Calculated properties

La2Pt4Zn3Al (P-4m2) by r2SCAN => occupation n_3d per Zn atom 9.9, zinc 3d band centre (filled states only, Fermi level at zero) -7.42 eV, occupation n_3p per Al atom 2.3, aluminum 3p band centre (filled states only, Fermi level at zero) -3.46 eV
Ni2Au8Zn (No. 12) by r2SCAN => occupation n_3d per Ni atom 9.0, nickel 3d band centre (filled states only, Fermi level at zero) -1.04 eV, occupation n_5d per Au atom 9.7, gold 5d band centre (filled states only, Fermi level at zero) -4.58 eV, occupation n_3d per Zn atom 10, zinc 3d band centre (filled states only, Fermi level at zero) -7.77 eV
MgAm2(BO3)2 (No. 12) by r2SCAN => occupation n_2p per O atom 4.9, oxygen 2p band centre (filled states only, valence band top at zero) -6.94 eV
KHgMnCl5 (No. 15) by r²SCAN+U+rVV10 => occupation n_3p per Cl atom 5.6, chlorine 3p band centre (filled states only, valence band top at zero) -1.94 eV
Y3Se2S (No. 164) by r2SCAN => occupation n_4d per Y atom 2.2, occupation n_4p per Se atom 4.6, selenium 4p band centre (filled states only, Fermi level at zero) -5.26 eV, occupation n_3p per S atom 4.6, sulfur 3p band centre (filled states only, Fermi level at zero) -5.69 eV
AgCuGe2Te4 (No. 42) by r²SCAN+rVV10 => occupation n_4d per Ag atom 9.9, silver 4d band centre (filled states only, Fermi level at zero) -4.26 eV, occupation n_3d per Cu atom 9.8, copper 3d band centre (filled states only, Fermi level at zero) -2.45 eV, occupation n_4s per Ge atom 1.6, germanium 4s band centre (filled states only, Fermi level at zero) -8.60 eV
HfZrCuGe4 (No. 63) by r2SCAN => occupation n_4s per Ge atom 1.4, germanium 4s band centre (filled states only, Fermi level at zero) -8.87 eV, occupation n_4p per Ge atom 2.8, germanium 4p band centre (filled states only, Fermi level at zero) -3.47 eV
Ti2TcRu (No. 225) by r2SCAN => occupation n_3d per Ti atom 2.8, titanium 3d band centre (filled states only, Fermi level at zero) -1.95 eV, occupation n_4d per Tc atom 6.3, technetium 4d band centre (filled states only, Fermi level at zero) -1.87 eV, occupation n_4d per Ru atom 7.4, ruthenium 4d band centre (filled states only, Fermi level at zero) -2.44 eV
RbAlCrF6 (No. 74) by r²SCAN+U => occupation n_2p per F atom 5.7, fluorine 2p band centre (filled states only, valence band top at zero) -6.43 eV
BaAg2NiF6 (No. 14) by r²SCAN+U => occupation n_4d per Ag atom 9.9, silver 4d band centre (filled states only, valence band top at zero) -1.00 eV, occupation n_5p per Ba atom 5.9, barium 5p band centre (filled states only, valence band top at zero) -10.71 eV, occupation n_3d per Ni atom 8.1, nickel 3d band centre (filled states only, valence band top at zero) -2.20 eV
Sc3NiCu2Zn3 (No. 189) by r2SCAN => occupation n_3d per Zn atom 9.9, zinc 3d band centre (filled states only, Fermi level at zero) -7.26 eV
Au3TaTe4 (No. 215) by r²SCAN+rVV10 => occupation n_5p per Te atom 4.3, tellurium 5p band centre (filled states only, valence band top at zero) -3.29 eV